DFT (r2SCAN) predicts that AlHfSbO₆ (space group P4₂nm, No. 102) has a density ρ of 7.10 g/cm^3, an energy above the lowest-energy combination of other phases of 44 meV atom⁻¹ and an E_coh of 6.05 eV per atom. DFT (r2SCAN) gives Y6TaO12 (space group R-3) a density ρ of 5.85 g/cm^3, an energy above the lowest-energy combination of other phases of 25 meV atom⁻¹, an E_coh of 7.17 eV per atom and a DOS at the Fermi level of 0.45 per eV per atom. DFT (r2SCAN) predicts that Zr₄Mn₃Fe₃Co₂ (space group R3̄m, No. 166) has a density ρ of 7.40 g/cm^3, an energy above the lowest-energy combination of other phases of 24 meV atom⁻¹, an E_coh of 4.86 eV per atom and a DOS at the Fermi level of 0.65 per eV per atom. DFT (r2SCAN) predicts that IrCu2Zn (space group P4/nmm) has a density ρ of 12.58 g/cm^3, an energy above the lowest-energy combination of other phases of 57 meV atom⁻¹, an E_coh of 4.15 eV per atom and a DOS at the Fermi level of 0.53 per eV per atom. DFT (r2SCAN) gives Na₅Ca₇Co₄N₁₂ (space group Pm, No. 6) a density ρ of 3.18 g/cm^3, an energy above the lowest-energy combination of other phases of 33 meV atom⁻¹ and an E_coh of 3.97 eV per atom. DFT (r2SCAN) gives PbY₂O₅ (space group Pnma, No. 62) a density ρ of 6.80 g/cm^3, an energy above the lowest-energy combination of other phases of 60 meV atom⁻¹ and an E_coh of 5.90 eV per atom. DFT (r2SCAN) predicts that zinc nitride (space group R3̄m, No. 166) has a density ρ of 5.75 g/cm^3, an energy above the lowest-energy combination of other phases of -19 meV atom⁻¹ and an E_coh of 2.82 eV per atom. Experiment gives Zn3N2 (cubic D5_3 type, Ia-3) a density of 6.22 g/cm³. DFT (r2SCAN) gives MnFe3Ga2 (space group C2/c) a density ρ of 7.97 g/cm^3, an energy above the lowest-energy combination of other phases of 76 meV atom⁻¹, an E_coh of 3.90 eV per atom and a DOS at the Fermi level of 0.38 per eV per atom. DFT (r2SCAN) predicts that NaGaSe₂ (space group I4/mcm, No. 140) has a density ρ of 4.50 g/cm^3, an energy above the lowest-energy combination of other phases of 20 meV atom⁻¹ and an E_coh of 3.24 eV per atom. r²SCAN+rVV10 predicts that Cs₃BiO (space group Cm, No. 8) has a density ρ of 5.19 g/cm^3, an energy above the lowest-energy combination of other phases of 25 meV atom⁻¹ and an E_coh of 2.53 eV per atom. r²SCAN+rVV10 gives thallium(I) selenide (space group P3̄m1, No. 164) a density ρ of 8.58 g/cm^3, an E_coh of 2.88 eV per atom and a DOS at the Fermi level of 0.036 per eV per atom. Measurements on Tl2Se (phase not stated) find a density of 9.05 g/cm³ (298 K) and a cohesive energy of 2.37 eV per atom (heats of formation). r²SCANh predicts that Cu₁₂Cd₆Sb₂Si₅Te₁₁S₁₂ (space group P1, No. 1) has a density ρ of 5.30 g/cm^3 and an energy above the lowest-energy combination of other phases of 99 meV atom⁻¹. DFT (r2SCAN) predicts that La₄Ga₂O (space group I4/mmm, No. 139) has a density ρ of 6.06 g/cm^3, an energy above the lowest-energy combination of other phases of 71 meV atom⁻¹, an E_coh of 4.69 eV per atom and a DOS at the Fermi level of 0.59 per eV per atom. DFT (r2SCAN) gives fcc lanthanum (space group Fm3̄m, No. 225) (spin-paired calculation) a density ρ of 6.25 g/cm^3, an E_coh of 3.92 eV per atom and a DOS at the Fermi level of 1.967 per eV per atom. As measured, La (P63/mmc) has a cohesive energy of 103 kcal/mol. As measured, La (fcc, Fm-3m) has a density of 6.15 g/cm³ (293 K). r²SCAN+rVV10 predicts that BaBi2Te4 (space group Pnma) has a density ρ of 6.87 g/cm^3, an energy above the lowest-energy combination of other phases of 5 meV atom⁻¹ and an E_coh of 3.27 eV per atom. DFT (r2SCAN) predicts that Ba2CuO(PO4) (space group Pbcm) has a density ρ of 4.91 g/cm^3, an energy above the lowest-energy combination of other phases of 95 meV atom⁻¹ and an E_coh of 5.44 eV per atom. DFT (r2SCAN) gives Ti₂₉O₁₄N₂₁ (space group R3̄, No. 148) a density ρ of 4.89 g/cm^3, an energy above the lowest-energy combination of other phases of 43 meV atom⁻¹, an E_coh of 6.67 eV per atom and a DOS at the Fermi level of 0.29 per eV per atom. DFT (r2SCAN) predicts that Pb₂SbF₇ (space group Cmc2₁, No. 36) has a density ρ of 6.90 g/cm^3, an energy above the lowest-energy combination of other phases of 8 meV atom⁻¹ and an E_coh of 3.97 eV per atom. DFT (r2SCAN) gives TiO2 (space group Pbcn) a density ρ of 4.27 g/cm^3, an energy above the lowest-energy combination of other phases of 16 meV atom⁻¹ and an E_coh of 6.77 eV per atom. As measured, TiO2 (rutile, P42/mnm) has a cohesive energy of 6.63 eV per atom. As measured, TiO2 (tetragonal) has a density of 4.23 g/cm³ (298 K). DFT (r2SCAN) gives Mg₇Zn₅O₁₂ (space group P4/mmm, No. 123) a density ρ of 5.03 g/cm^3, an energy above the lowest-energy combination of other phases of 40 meV atom⁻¹ and an E_coh of 4.60 eV per atom. DFT (r2SCAN) predicts that Ti₄Ta₃Hg₂B₁₂ (space group R3̄m, No. 166) has a density ρ of 9.73 g/cm^3, an energy above the lowest-energy combination of other phases of 84 meV atom⁻¹, an E_coh of 6.45 eV per atom and a DOS at the Fermi level of 0.25 per eV per atom. DFT (r2SCAN) gives Tb₆Zr₆N₁₁ (space group P3̄1m, No. 162) a density ρ of 8.53 g/cm^3, an energy above the lowest-energy combination of other phases of 26 meV atom⁻¹ and a DOS at the Fermi level of 0.19 per eV per atom. DFT (r2SCAN) predicts that Pd3B (space group P6322) has a density ρ of 10.33 g/cm^3, an energy above the lowest-energy combination of other phases of 14 meV atom⁻¹, an E_coh of 4.87 eV per atom and a DOS at the Fermi level of 0.34 per eV per atom. As measured, Pd3B (Pnma) has a density of 10.925 g/cm³ (X-ray). rev-vdW-DF2 predicts that Bi₃Se₄ (space group R3̄m, No. 166) has a density ρ of 7.69 g/cm^3, an energy above the lowest-energy combination of other phases of 51 meV atom⁻¹ and a DOS at the Fermi level of 0.39 per eV per atom. r²SCAN+rVV10 predicts that stannite Cu2CdSiTe4 (space group I-42m) has a density ρ of 5.86 g/cm^3, an energy above the lowest-energy combination of other phases of 8 meV atom⁻¹ and an E_coh of 3.24 eV per atom. In the lab, Cu2CdSiTe4 (I-42m) shows a density of 5.8811 g/cm³ (tetragonal, calculated from X-ray cell). DFT (r2SCAN) gives BaCu₃ (space group Pmmn, No. 59) a density ρ of 6.40 g/cm^3, an E_coh of 3.44 eV per atom and a DOS at the Fermi level of 0.404 per eV per atom. DFT (PBEsol) predicts that NbNF₂ (space group P3₁21, No. 152) has a density ρ of 3.79 g/cm^3 and an energy above the lowest-energy combination of other phases of 80 meV atom⁻¹. DFT (r2SCAN) predicts that Sr₃Sc₂Si₃O₁₂ (space group Ia3̄d, No. 230) has a density ρ of 4.23 g/cm^3, an energy above the lowest-energy combination of other phases of 4 meV atom⁻¹ and an E_coh of 6.47 eV per atom. DFT (PBEsol) predicts that Sc₅Hf₂Ta₃Os₁₀ (space group I4/mmm, No. 139) has a density ρ of 15.70 g/cm^3, an energy above the lowest-energy combination of other phases of -9 meV atom⁻¹ and a DOS at the Fermi level of 0.26 per eV per atom. r²SCAN+U predicts that zinc metatitanate (space group Imma, No. 74) has a density ρ of 4.81 g/cm^3 and an energy above the lowest-energy combination of other phases of 10 meV atom⁻¹. In experiments on ZnTiO3 (R-3), the density is 5.12 g/cm³ (298 K). r²SCAN+rVV10 predicts that Rb₂Cu₂ZrTe₄ (space group C222, No. 21) has a density ρ of 5.32 g/cm^3, an energy above the lowest-energy combination of other phases of -11 meV atom⁻¹ and an E_coh of 3.75 eV per atom. DFT (r2SCAN) gives TmLuCl₆ (space group R3̄, No. 148) a density ρ of 4.26 g/cm^3 and an energy above the lowest-energy combination of other phases of 24 meV atom⁻¹.